DFT results

* InCd6Sb (space group #139), using the Au6InSb cell parameters: HSE06 hybrid DFT (remark: doubtful) DOS within ~0.2 eV of EF 0.294 states/eV per atom
* LaSb (space group P4/mmm): DFT (PBEsol) C44 5.90 GPa, Hill-averaged Poisson ratio 0.356